Simulation summary

Compound; Symmetry; System; Method; WF [eV]
Sc₃Tc; No. 194; (20-21) face; r²SCAN; 3.3
SrCoGa₄; No. 51; (101) face, ISPIN = 1; r²SCAN; 3.4